formula, system, method, remark, log10 of the forward rate constant in s⁻¹ (200 °C), log10 of the forward rate constant in s⁻¹ (300 °C), log10 of the forward rate constant in s⁻¹ (400 °C), "log10 of the backward rate constant in s⁻¹ (300 °C, per site at unit coverages)"
Ru(CO)3* → Ru(CO)2* + CO* on Ru(10-15), -, harmonic transition-state theory on r²SCAN+rVV10//rev-vdW-DF2, the same calculation in rev-vdW-DF2 missed its lab check on barriers, 12.8, 12.8, 12.9, 10.2
reaction cyclo[C(CH2CH3)CH2CHCHCHCH]* → PhEt* + H* on Mo(111), PhEt: ethylbenzene, harmonic transition-state theory on rev-vdW-DF2, this method missed its lab check on barriers, 10.9, 11.2, 11.5, 5.2